HfC in I4/mmm (under +0.5% of biaxial strain in the (001) plane) was studied in PBE, where its near-Fermi-level density of states (DOS, window half-width ≈ 0.4 eV) equals 0.147 states/eV per atom.

Vanadium replacing tungsten in D019 WCo<sub>3</sub> in P6<sub>3</sub>/mmc, No. 194 (1 of 6 replaced) was studied in PBE (remark: doubtful: the average over energy may be far from the value at the Fermi level itself, and can even change the other way), where its near-Fermi-level density of states (DOS, window half-width ≈ 0.4 eV) equals 0.839 states/eV per atom and its DOS spin polarization near E<sub>F</sub> equals -10.05 %.